Computed values

PdY (space group #63); r2SCAN meta-GGA; net magnetization: 0.00 μB/atom
HfSc2B6 (space group #166), spin-orbit: if heavy; the Boltzmann equation for a metal (on r²SCAN's electron-phonon coupling, with PBEsol's spin-orbit correction); phonon-limited electrical resistivity at room temperature (r2SCAN, including any spin-orbit correction): 7.30 μΩ·cm; phonon-limited resistivity at room temperature along the most conductive direction (r2SCAN, with any spin-orbit correction): 7.14 μΩ·cm; r2SCAN electrical resistivity anisotropy ratio (max/min, including any SOC correction): 1.07; r2SCAN electron mean free path at room temperature, including any spin-orbit correction: 16.6 nm; r2SCAN Drude scattering time τ of electrons at room temperature, including any SOC correction: 20.8 fs; ρ(300 K) for 8 nm × 8 nm wire (r2SCAN, SOC-corrected where applicable): 17.0 μΩ·cm
V2Ti5O13 (space group #2); r²SCAN+U; lowest energy among non-FM spin configurations, referenced to FM: -3 meV per magnetic atom
Co2BeS4 (space group #227); r2SCAN meta-GGA; theoretical density: 4.19 g/cm³; energy relative to the most stable decomposition products: 38 meV per atom; crystal binding energy relative to isolated atoms: 4.26 eV/atom